First-principles data

InSbTe3 (Pnma)
functional: HSE06+D3(BJ)
calculated direct band gap: 1.206 eV
hole effective mass (harmonic mean over directions): 0.408 m₀